Simulation summary

Calculations on the first transition state in the aqueous cleavage of the Si-O bond of Si(NH2)2(OH)-OSiH3 (a cluster model of silicon oxynitride) by acid hydrolysis with H3O⁺ (3 further explicit waters, etchant at 1 mol/L, associative path; at this point: Si-O forms) with ωB97M-V/SMD//B3LYP-D4 yield a Si-O Wiberg bond order (bond to the leaving group) of 0.72, an intrinsic atomic orbital charge on the central Si of 1.84 e, an intrinsic atomic orbital charge on the leaving O of -1.01 e and a Si-O Wiberg bond order (forming bond) of 0.21.

Calculations on the reaction Hf(NO3)4 → HfN4O12* (with its ring open) at a full inhibitor layer of bis(dimethylamino)dimethylsilane (bound by SiMe2(NMe2)2 → SiC4H12N* + C2H6N*; 1.3 per nm²), less one molecule per cell, on clean W(110) surface (1.48 nm² cell, gas at 10 Pa) with transition-state theory on optB88-vdW//r²SCAN+rVV10 (remark: not checked against measurements; an upper limit; with estimated vibrations) yield a log10 of the reaction probability per collision (250 °C) of 0.0.

With detailed balance with unit sticking on RPBE//rev-vdW-DF2, we obtain for SiH3Cl adsorbed on Mo(111) (remark: the same calculation in rev-vdW-DF2 missed its lab check on binding energies; some starts fell apart, so it may be short-lived) a log10 of the desorption rate constant in s⁻¹ (200 °C) of 3.8, a log10 of the desorption rate constant in s⁻¹ (300 °C) of 5.9 and a log10 of the desorption rate constant in s⁻¹ (400 °C) of 7.4.

With ωB97M-V/SMD//B3LYP-D4, we obtain for cleavage by F⁻ in water of the Si–N bond of a corner Si(NH2)-NH unit in the silicon nitride cage cluster Si4(NH)6 with its remaining corners capped by H (3 further explicit waters, etchant at 1 mol/L, associative path) (remark: this method missed its lab check; ωB97M-V's Si-N barriers are far below those from measured etch rates) a Gibbs energy barrier at 25 °C (largest rise from the reactants or any minimum reached first) of 55.4 kJ/mol, a log10 of the Eyring rate per bond in s⁻¹ (25 °C, 1 mol/L of etchant) of 3.1 and a log10 of the second-order Eyring rate constant per bond in L mol⁻¹ s⁻¹ (25 °C, dilute limit) of 3.1.

Calculations on an O vacancy holding one H (charge 0; as H on metal; the missing O was bonded to 2 Ga; nearest metals Ga at 1.2 Å, Ga at 2.2 Å, Ga at 3.2 Å, Ga at 3.5 Å and Ga at 3.5 Å) in Ga2O3 in the amorphous state with r²SCAN (remark: not checked against measurements; a learned potential made the glass; this form is never the stable one in HSE06) yield a standard deviation of the whole ESR pattern from In, Ga and H hyperfine splittings of 61.2 mT, a standard deviation of the whole ESR pattern from In, Ga and H hyperfine splittings (without the nucleus that adds most) of 11.1 mT and a participation ratio of the spin (as a share of a cell of about 180 atoms) of 0.025.

With LAK on r²SCAN geometries, we obtain for an O atom (bonded to 2 Ga and 1 Zn; to 1 In, 2 Ga and 1 Zn without the defect; 2.79 Å from the defect) at interstitial H (charge -1; as a hydroxyl; nearest metals Zn at 2.4 Å, Ga at 2.4 Å, Ga at 2.8 Å, Ga at 3.4 Å and Ga at 3.6 Å) in a-InGaZnO4 cooled at a rate of 270 × 10¹² K/s (remark: such values missed their lab check; a learned potential made the glass; metals trap two of the electrons, and in HSE06 such forms are almost never as stable as charge +1; includes a lasting rearrangement of the glass) a quadrupole coupling C_Q of ¹⁷O of 5.18 MHz.

Calculations on Ru(CO)3(ads) on O-precovered Ru(0001) with an O areal density of 7.9 × 10^14 cm⁻² (1.02 nm² cell) with rev-vdW-DF2 yield a net Bader charge on the adsorbate of 0.45 e, a work function change on adsorption of -0.48 eV and a highest harmonic wavenumber of the adsorbate of 2060 cm-1.

With PBEsol + Landauer transport, we obtain for substitutional Sn on Cu sites at the θ-CuAl2 (101)[010] symmetric tilt boundary (4.34 solute atoms per nm²) (remark: the same calculation in r2SCAN missed its lab check on pure metals' clean boundaries; a lower structure of the clean boundary exists; the solute changed the boundary's structure; may not be converged) a specific resistance added to the clean boundary's of 0.253 fΩ m², a specific resistance of 0.891 fΩ m², a mean electron reflection probability of 47.4 % and a Landauer conductance per area of 0.5323 ×10¹⁵ S/m².

With r²SCAN, we obtain for an O atom (of a hydroxyl; neighbours Zn at 2.13 Å (which has 5 O), In at 2.20 Å (6 O), In at 2.28 Å (5 O); H at 1.003 Å; 1.0 Å from the defect) at interstitial H (charge +1; as a hydroxyl; nearest metals Zn at 2.4 Å, In at 2.6 Å, Ga at 2.6 Å, In at 2.7 Å and In at 2.8 Å) in amorphous mixed oxide of indium, gallium and zinc in the atomic proportions 10:1:1 (remark: not checked against measurements; a learned potential made the glass; without the cell's charged background, about 0.2 eV higher per unit of positive charge; with the core hole its sign may differ) an initial-state O 1s binding-energy shift (relative to its element's mean in the defect-free film) of 0.97 eV and an initial-state O 1s binding-energy shift (relative to the same atom without the defect) of 1.11 eV.

Calculations on the gas-phase reaction Ga(C2H5)3 + HI → Ga(C2H5)2I + C2H6 with PW6B95-D3(BJ)//ωB97X-D3(BJ) (remark: the same calculation in ωB97M-V missed its lab check on activation energies) yield an activation enthalpy at 298 K (from separated reactants, singlet path) of 0.7 kJ/mol.

Calculations on TaFeP [Pnma] (r2SCAN structure, axes b < a < c) with HSE06 yield a ballistic conductance per area (across the (111) plane) of 0.211 ×10¹⁵ S/m².

Calculations on gaseous GaCl3(C2H4) (name: trichloro(ethylene)gallium) with ωB97X-D3(BJ) yield a zero-point energy of 1.580 eV.

With PBE0-D3(BJ)//ωB97X-D3(BJ), we obtain for the gas-phase dissociation Ru(MeCp)2 → Ru(MeCp) + MeCp (remark: not checked against measurements) a bond dissociation energy at 0 K of 5.83 eV.

Calculations on interfacial H in the Mo(110)/N-TiN(111) coincidence interface (N-terminated TiN) (one solute atom per 0.98 nm², matched at 14:13 surface cells, rotated by 0.8°, TiN strained by 0.2% and -2.7%) with PBEsol (remark: not checked against measurements; an idealized interface, with no sites tried inside the TiN) yield a segregation energy from an interstitial site in bulk Mo (negative if bound) (most stable site) of -0.78 eV.

With scalar-relativistic PBE0, we obtain for an isolated pair of neutral Re and Bi atoms (lowest electronic state found, relative to the separate atoms) (remark: not checked against measurements) an interaction energy (0.45 Å apart) of 8135.1 eV, an interaction energy (0.5 Å apart) of 5642.8 eV, an interaction energy (0.6 Å apart) of 2932.7 eV, an interaction energy (0.7 Å apart) of 1642.6 eV, an interaction energy (0.8 Å apart) of 962.0 eV and an interaction energy (0.9 Å apart) of 584.5 eV.

Calculations on gaseous InCl3(PH3) (name: trichloro(phosphine)indium) with r²SCAN-D4//ωB97X-D3(BJ) (remark: not checked against measurements) yield a vertical ionization energy of 10.16 eV, a vertical electron affinity of 0.52 eV, an adiabatic electron affinity (the anion is in loosely held pieces) of 1.95 eV and an anion vertical detachment energy (the anion is in loosely held pieces) of 3.59 eV.